Task: estimate the r2SCAN+rVV10 on rescaled r2SCAN geometries result for O migration by the interstitial mechanism in W2C in P-31m (remark: not checked against measurements).
Answer: Em in the (001) plane (w/o ZPE) 1.04 eV and energy barrier to diffusion parallel to the (001) plane with zero-point vibrational energy from r2SCAN 1.00 eV

Task: estimate the PBEsol on rescaled r2SCAN geometries result for diffusion of interstitial Br in ditantalum nitride in P-31m (remark: not checked against measurements; the lowest interstitial has a host atom off its site, which may take a high barrier to reach; in the undisturbed crystal it would dissolve less, bind to vacancies more strongly and perhaps move faster; the small cell strains the interstitial, raising its energy; the small cell strains the saddle, raising its energy; reaching this path from the most stable site may cost more).
Answer: Em in the (001) plane (w/o ZPE) 0.53 eV and energy barrier to diffusion parallel to the (001) plane with zero-point vibrational energy from r2SCAN 0.52 eV

Q: What does RPBE on rescaled r2SCAN geometries give for diffusion of interstitial O in Ti2AlN in P63/mmc (remark: not checked against measurements)?
A: The Em in the (001) plane (w/o ZPE) is 1.49 eV and the energy barrier to diffusion parallel to the (001) plane with zero-point vibrational energy from r2SCAN is 1.47 eV.

Q: What does r²SCAN give for diffusion of interstitial O in tantalum hemicarbide in P-3m1 (remark: not checked against measurements)?
A: The Em in the (001) plane (w/o ZPE) is 1.83 eV and the migration energy Em within the (001) plane including zero-point energy is 1.79 eV.